Calculations on an H atom (of a hydroxyl; nearest O at 0.987 and 1.69 Å; its O has Ga at 1.87 Å (which has 4 O), Zn at 1.98 Å (4 O)) at interstitial H (charge +1; as a hydroxyl; nearest metals Zn at 2.4 Å, Ga at 2.4 Å, In at 2.4 Å, Ga at 2.8 Å and In at 2.8 Å) in a-InGaZnO (In:Ga:Zn = 1:2:1) with LAK on r2SCAN geometries (remark: such values missed their lab check, which had only other elements; a learned potential made the glass) yield a ²H quadrupole coupling constant C_Q of 0.217 MHz and an EFG asymmetry parameter η of 0.12.
With HSE06 on r2SCAN geometries, we obtain for an H atom (of a hydroxyl; nearest O at 0.972 and 2.15 Å; its O has Ga at 1.95 Å (which has 4 O), Zn at 2.19 Å (4 O), In at 2.39 Å (6 O)) at interstitial H (charge -1; as a hydroxyl; nearest metals In at 2.5 Å, Ga at 2.5 Å, Ga at 2.6 Å, Zn at 2.6 Å and In at 3.1 Å) in amorphous InGaZnO4 of low density (5.53 g/cm³) (remark: such values missed their lab check, which had only other elements; a learned potential made the glass; metals trap two of the electrons, and in HSE06 such forms are almost never as stable as charge +1; includes a lasting rearrangement of the glass) a ²H quadrupole coupling constant C_Q of 0.279 MHz and an EFG asymmetry parameter η of 0.03.
Calculations on an H atom (of a hydroxyl; nearest O at 0.969 and 2.16 Å; its O has Ga at 2.07 Å (which has 5 O), In at 2.27 Å (5 O), In at 2.35 Å (6 O)) at interstitial H (charge -1; as a hydroxyl; nearest metals Ga at 2.4 Å, In at 2.6 Å, In at 2.7 Å, In at 3.2 Å and In at 3.2 Å) in a-InGaZnO (In:Ga:Zn = 2:2:1) with HSE06 on r2SCAN geometries (remark: such values missed their lab check, which had only other elements; a learned potential made the glass; metals trap two of the electrons, and in HSE06 such forms are almost never as stable as charge +1; includes a lasting rearrangement of the glass) yield a ²H quadrupole coupling constant C_Q of 0.292 MHz and an EFG asymmetry parameter η of 0.04.
Calculations on an H atom (of a hydroxyl; nearest O at 0.997 and 1.74 Å; its O has Zn at 1.96 Å (which has 4 O), In at 2.20 Å (6 O), In at 2.63 Å (6 O)) at interstitial H (charge +1; as a hydroxyl; nearest metals Zn at 2.4 Å, In at 2.5 Å, In at 2.8 Å, In at 3.0 Å and In at 3.1 Å) in amorphous In-Ga-Zn oxide (In:Ga:Zn = 5:1:3) with r2SCAN (remark: such values missed their lab check, which had only other elements; a learned potential made the glass) yield a ²H quadrupole coupling constant C_Q of 0.201 MHz and an EFG asymmetry parameter η of 0.11.
Calculations on an H atom (of a hydroxyl; nearest O at 0.971 and 2.41 Å; its O has Zn at 2.03 Å (which has 4 O), In at 2.25 Å (6 O), In at 2.33 Å (6 O)) at interstitial H (charge +1; as a hydroxyl; nearest metals Zn at 2.4 Å, Zn at 2.6 Å, In at 2.7 Å, In at 2.9 Å and Zn at 3.0 Å) in a-InGaZnO (In:Ga:Zn = 5:1:6) with r2SCAN (remark: such values missed their lab check, which had only other elements; a learned potential made the glass) yield a ²H quadrupole coupling constant C_Q of 0.287 MHz and an EFG asymmetry parameter η of 0.02.
With r2SCAN, we obtain for an H atom (of a hydroxyl; nearest O at 1.020 and 1.54 Å; its O has Zn at 1.94 Å (which has 4 O), Zn at 2.03 Å (5 O), Zn at 2.07 Å (4 O)) at interstitial H (charge +1; as a hydroxyl; nearest metals Zn at 2.2 Å, Zn at 2.4 Å, Zn at 2.4 Å, Ga at 2.6 Å and Zn at 2.8 Å) in amorphous In-Ga-Zn oxide (In:Ga:Zn = 1:3:6) (remark: such values missed their lab check, which had only other elements; a learned potential made the glass; includes a lasting rearrangement of the glass) a ²H quadrupole coupling constant C_Q of 0.150 MHz and an EFG asymmetry parameter η of 0.06.
Calculations on an H atom (of a hydroxyl; nearest O at 0.991 and 1.69 Å; its O has Ga at 1.90 Å (which has 4 O), Ga at 1.96 Å (4 O)) at interstitial H (charge -1; as a hydroxyl; nearest metals Ga at 2.4 Å, Ga at 2.5 Å, Ga at 2.5 Å, Ga at 2.7 Å and In at 3.3 Å) in amorphous In-Ga-Zn oxide (In:Ga:Zn = 1:3:2) with HSE06 on r2SCAN geometries (remark: such values missed their lab check, which had only other elements; a learned potential made the glass; it may ionize in a larger cell; metals trap two of the electrons, and in HSE06 such forms are almost never as stable as charge +1) yield a ²H quadrupole coupling constant C_Q of 0.213 MHz and an EFG asymmetry parameter η of 0.10.
With LAK on r2SCAN geometries, we obtain for an H atom (neighbours Zn at 1.67 Å (which has 3 O), Zn at 1.71 Å (4 O); nearest O at 2.44 and 2.55 Å) at interstitial H (charge -1; as H on metal; nearest metals Zn at 1.7 Å, Zn at 1.7 Å, Zn at 2.6 Å, Zn at 2.6 Å and Zn at 2.7 Å) in amorphous In-Zn oxide (In:Zn = 1:3) (remark: such values missed their lab check, which had only other elements; a learned potential made the glass; usually not the lowest form at this charge) a ²H quadrupole coupling constant C_Q of 0.051 MHz and an EFG asymmetry parameter η of 0.51.
Calculations on an H atom (of a hydroxyl; nearest O at 1.005 and 1.58 Å; its O has In at 2.12 Å (which has 6 O), Zn at 2.15 Å (5 O), In at 2.34 Å (6 O)) at interstitial H (charge +1; as a hydroxyl; nearest metals In at 2.5 Å, In at 2.7 Å, In at 2.8 Å, Zn at 2.8 Å and In at 2.9 Å) in a-InGaZnO (In:Ga:Zn = 2:1:2) with r2SCAN (remark: such values missed their lab check, which had only other elements; a learned potential made the glass; includes a lasting rearrangement of the glass) yield a ²H quadrupole coupling constant C_Q of 0.178 MHz and an EFG asymmetry parameter η of 0.04.
With r2SCAN, we obtain for an H atom (of a hydroxyl; nearest O at 0.995 and 1.71 Å; its O has Zn at 1.95 Å (which has 4 O), Zn at 2.04 Å (2 O), Zn at 2.08 Å (5 O)) at interstitial H (charge -1; as a hydroxyl; nearest metals Zn at 2.4 Å, Zn at 2.5 Å, Zn at 2.6 Å, Zn at 2.8 Å and Ga at 2.8 Å) in Ga-Zn-O in the amorphous phase (Ga:Zn at. ratio 2:1) (remark: such values missed their lab check, which had only other elements; a learned potential made the glass; metals trap two of the electrons, and in HSE06 such forms are almost never as stable as charge +1; includes a lasting rearrangement of the glass) a ²H quadrupole coupling constant C_Q of 0.206 MHz and an EFG asymmetry parameter η of 0.01.
Calculations on an H atom (of a hydroxyl; nearest O at 0.979 and 1.95 Å; its O has Zn at 2.01 Å (which has 4 O), Zn at 2.02 Å (4 O), Zn at 2.04 Å (4 O)) at interstitial H (charge +1; as a hydroxyl; nearest metals Zn at 2.5 Å, Zn at 2.5 Å, In at 2.7 Å, Zn at 2.7 Å and In at 3.0 Å) in a-InGaZnO (In:Ga:Zn = 2:1:3) with r2SCAN (remark: such values missed their lab check, which had only other elements; a learned potential made the glass) yield a ²H quadrupole coupling constant C_Q of 0.252 MHz and an EFG asymmetry parameter η of 0.02.
With LAK on r2SCAN geometries, we obtain for an H atom (of a hydroxyl; nearest O at 0.965 and 2.66 Å; its O has Zn at 2.04 Å (which has 4 O), In at 2.20 Å (6 O), Zn at 2.25 Å (4 O)) at interstitial H (charge +1; as a hydroxyl; nearest metals Zn at 2.6 Å, In at 2.7 Å, Zn at 2.8 Å, In at 2.9 Å and In at 3.2 Å) in amorphous In-Zn oxide (In:Zn = 5:1) (remark: such values missed their lab check, which had only other elements; a learned potential made the glass) a ²H quadrupole coupling constant C_Q of 0.309 MHz and an EFG asymmetry parameter η of 0.04.
Calculations on an H atom (of a hydroxyl; nearest O at 1.002 and 1.64 Å; its O has Zn at 2.00 Å (which has 4 O), Zn at 2.03 Å (4 O), Zn at 2.08 Å (6 O)) at interstitial H (charge +1; as a hydroxyl; nearest metals Zn at 2.4 Å, Zn at 2.4 Å, Zn at 2.5 Å, Zn at 2.7 Å and Zn at 2.8 Å) in amorphous In-Ga-Zn oxide (In:Ga:Zn = 1:1:4) with LAK on r2SCAN geometries (remark: such values missed their lab check, which had only other elements; a learned potential made the glass) yield a ²H quadrupole coupling constant C_Q of 0.186 MHz and an EFG asymmetry parameter η of 0.01.
Calculations on an H atom (of a hydroxyl; nearest O at 0.985 and 1.75 Å; its O has In at 2.16 Å (which has 6 O), In at 2.16 Å (6 O), Zn at 2.39 Å (5 O)) at interstitial H (charge +1; as a hydroxyl; nearest metals Zn at 2.2 Å, In at 2.5 Å, In at 2.6 Å, In at 2.7 Å and In at 2.9 Å) in a-InGaZnO (In:Ga:Zn = 10:1:1) with LAK on r2SCAN geometries (remark: such values missed their lab check, which had only other elements; a learned potential made the glass) yield a ²H quadrupole coupling constant C_Q of 0.226 MHz and an EFG asymmetry parameter η of 0.02.
Calculations on an H atom (of a hydroxyl; nearest O at 1.007 and 1.66 Å; its O has In at 2.22 Å (which has 6 O), In at 2.28 Å (5 O), In at 2.30 Å (5 O)) at interstitial H (charge +1; as a hydroxyl; nearest metals In at 2.7 Å, Ga at 2.7 Å, In at 2.7 Å, In at 2.8 Å and In at 2.9 Å) in a-InGaZnO (In:Ga:Zn = 4:1:1) with HSE06 on r2SCAN geometries (remark: such values missed their lab check, which had only other elements; a learned potential made the glass) yield a ²H quadrupole coupling constant C_Q of 0.178 MHz and an EFG asymmetry parameter η of 0.04.
Calculations on an H atom (of a hydroxyl; nearest O at 0.977 and 2.00 Å; its O has In at 2.18 Å (which has 5 O), In at 2.28 Å (6 O), In at 2.38 Å (5 O)) at interstitial H (charge +1; as a hydroxyl; nearest metals In at 2.6 Å, Ga at 2.6 Å, In at 2.7 Å, Ga at 2.8 Å and In at 2.8 Å) in a-InGaZnO (In:Ga:Zn = 2:1:1) with r2SCAN (remark: such values missed their lab check, which had only other elements; a learned potential made the glass) yield a ²H quadrupole coupling constant C_Q of 0.262 MHz and an EFG asymmetry parameter η of 0.04.
With LAK on r2SCAN geometries, we obtain for an H atom (neighbours Ga at 1.67 Å (which has 3 O), Zn at 1.71 Å (3 O); nearest O at 2.75 and 2.78 Å) at an O vacancy holding one H (charge -1; as H on metal; the missing O was bonded to 1 Ga and 2 Zn; nearest metals Ga at 1.8 Å, Zn at 2.0 Å, Zn at 2.6 Å, Zn at 3.2 Å and Zn at 3.7 Å) in a-InGaZnO (In:Ga:Zn = 1:1:2) (remark: such values missed their lab check, which had only other elements; a learned potential made the glass; it may ionize in a larger cell; metals trap two of the electrons, and in HSE06 such forms are almost never as stable as charge +1; includes a lasting rearrangement of the glass) a ²H quadrupole coupling constant C_Q of 0.077 MHz and an EFG asymmetry parameter η of 0.26.
With HSE06 on r2SCAN geometries, we obtain for an H atom (of a hydroxyl; nearest O at 1.007 and 1.71 Å; its O has In at 2.18 Å (which has 5 O), In at 2.25 Å (5 O), In at 2.29 Å (6 O)) at interstitial H (charge +1; as a hydroxyl; nearest metals In at 2.5 Å, In at 2.7 Å, In at 2.7 Å, Ga at 2.8 Å and Ga at 2.9 Å) in In-Ga-O in the amorphous phase (In:Ga at. ratio 3:1) (remark: such values missed their lab check, which had only other elements; a learned potential made the glass; includes a lasting rearrangement of the glass) a ²H quadrupole coupling constant C_Q of 0.181 MHz and an EFG asymmetry parameter η of 0.02.
With HSE06 on r2SCAN geometries, we obtain for an H atom (of a hydroxyl; nearest O at 0.970 and 2.29 Å; its O has In at 2.23 Å (which has 6 O), In at 2.32 Å (6 O), In at 2.33 Å (6 O)) at interstitial H (charge +1; as a hydroxyl; nearest metals In at 2.5 Å, In at 2.6 Å, In at 2.7 Å, In at 2.8 Å and In at 3.0 Å) in amorphous In₂O₃ (a-In₂O₃) (remark: such values missed their lab check, which had only other elements; a learned potential made the glass) a ²H quadrupole coupling constant C_Q of 0.292 MHz and an EFG asymmetry parameter η of 0.03.
Calculations on an H atom (of a hydroxyl; nearest O at 0.985 and 1.79 Å; its O has In at 2.09 Å (which has 5 O), In at 2.19 Å (6 O)) at interstitial H (charge +1; as a hydroxyl; nearest metals In at 2.5 Å, In at 2.7 Å, In at 2.7 Å, In at 2.9 Å and Ga at 2.9 Å) in a-InGaZnO (In:Ga:Zn = 3:2:1) with r2SCAN (remark: such values missed their lab check, which had only other elements; a learned potential made the glass) yield a ²H quadrupole coupling constant C_Q of 0.234 MHz and an EFG asymmetry parameter η of 0.05.
With r2SCAN, we obtain for an H atom (of a hydroxyl; nearest O at 0.977 and 3.05 Å; its O has Ga at 1.89 Å (which has 4 O), In at 2.13 Å (5 O)) at interstitial H (charge -1; as a hydroxyl; nearest metals Ga at 2.4 Å, In at 2.6 Å, In at 2.7 Å, Zn at 3.3 Å and In at 3.6 Å) in a-InGaZnO (In:Ga:Zn = 3:1:2) (remark: such values missed their lab check, which had only other elements; a learned potential made the glass; it may ionize in a larger cell; metals trap two of the electrons, and in HSE06 such forms are almost never as stable as charge +1) a ²H quadrupole coupling constant C_Q of 0.267 MHz and an EFG asymmetry parameter η of 0.10.
With LAK on r2SCAN geometries, we obtain for an H atom (neighbours Ga at 1.74 Å (which has 4 O), In at 1.95 Å (5 O); nearest O at 2.43 and 2.58 Å) at interstitial H (charge -1; as H on metal; nearest metals Ga at 1.7 Å, In at 2.0 Å, Ga at 3.1 Å, Ga at 3.2 Å and Ga at 3.2 Å) in In-Ga-O in the amorphous phase (In:Ga at. ratio 1:5) (remark: such values missed their lab check, which had only other elements; a learned potential made the glass; usually not the lowest form at this charge; includes a lasting rearrangement of the glass) a ²H quadrupole coupling constant C_Q of 0.047 MHz and an EFG asymmetry parameter η of 0.50.
With r2SCAN, we obtain for an H atom (of a hydroxyl; nearest O at 0.979 and 2.14 Å; its O has Ga at 2.04 Å (which has 5 O), In at 2.28 Å (5 O), In at 2.34 Å (6 O)) at interstitial H (charge +1; as a hydroxyl; nearest metals Ga at 2.5 Å, Zn at 2.6 Å, In at 2.7 Å, In at 2.9 Å and In at 3.1 Å) in a-InGaZnO (In:Ga:Zn = 3:1:1) (remark: such values missed their lab check, which had only other elements; a learned potential made the glass) a ²H quadrupole coupling constant C_Q of 0.256 MHz and an EFG asymmetry parameter η of 0.06.
With LAK on r2SCAN geometries, we obtain for an H atom (neighbours Zn at 1.71 Å (which has 5 O), Zn at 1.72 Å (4 O); nearest O at 2.49 and 2.55 Å) at an O vacancy holding two H (charge 0; as two H on metals; the missing O was bonded to 2 In and 2 Zn; nearest metals Zn at 1.9 Å, In at 2.1 Å, In at 2.2 Å, Zn at 3.0 Å and Zn at 3.3 Å) in In-Zn-O in the amorphous phase (In:Zn at. ratio 1:2) (remark: such values missed their lab check, which had only other elements; a learned potential made the glass; the sign means little, as η is near 1) a ²H quadrupole coupling constant C_Q of 0.036 MHz and an EFG asymmetry parameter η of 0.97.
Calculations on an H atom (neighbours In at 1.85 Å (which has 4 O), Ga at 1.87 Å (5 O); nearest O at 2.51 and 2.56 Å) at an O vacancy holding one H (charge +1; as H on metal; the missing O was bonded to 2 In and 2 Ga; nearest metals Ga at 1.8 Å, Ga at 2.2 Å, In at 2.3 Å, In at 2.7 Å and Ga at 3.5 Å) in In-Ga-O in the amorphous phase (In:Ga at. ratio 1:2) with r2SCAN (remark: such values missed their lab check, which had only other elements; a learned potential made the glass; includes a lasting rearrangement of the glass) yield a ²H quadrupole coupling constant C_Q of 0.055 MHz and an EFG asymmetry parameter η of 0.32.